Calculated properties

- Sc-Co-Ga compound Sc2Co3Ga (P6_3/mmc), (10-11) face: r2SCAN meta-GGA E_vac − EF 3.27 eV
- cesium yttrium telluride (CsY3Te4) (R-3m), (01-15) face: r2SCAN+rVV10 surface energy 0.55 J/m^2
- schafarzikite-type ZnSb2O4: HSE06 hybrid DFT calculated energy band gap 3.69 eV
- lutetium tungsten carbide (LuWC2) (Fd-3m): r2SCAN meta-GGA elastic shear modulus 194 GPa, modulus of elasticity in tension 465 GPa
- Ta-Ga-Sn compound Ta5Ga2Sn (Fmmm): r2SCAN meta-GGA magnetization M 0.00 μB per atom
- strontium gallium ruthenium oxide (Sr2GaRuO6) (I4/m): r2SCAN meta-GGA average volume per atom 11.8 Å³/atom
- titanium gold nitride (Ti3Au4N2) (P-3m1): r2SCAN meta-GGA bulk modulus B0 178 GPa
- magnesium hafnium tantalum oxide (MgHfTa2O8) (C2/c): HSE06 hybrid DFT calculated energy band gap 5.92 eV
- CdIn4Sb4Se (R3m): HSE06 hybrid DFT calculated smallest valence-to-conduction band separation at the same k-point 0.32 eV, calculated band-gap energy (incl. SOC) 0.06 eV
- Ir2Pt2Ga3Ge4 (R-3m): r2SCAN meta-GGA ρ_calc 11.37 g cm⁻³, E_coh per atom 4.90 eV atom⁻¹, total density of states (TDOS) at EF 0.357 per eV per atom
- VO2F (P2/c): r2SCAN+rVV10 ρ_calc 2.87 g cm⁻³, E_coh per atom 5.52 eV atom⁻¹
- CuAl2VN4 (I-42m): r2SCAN meta-GGA bulk modulus B0 201 GPa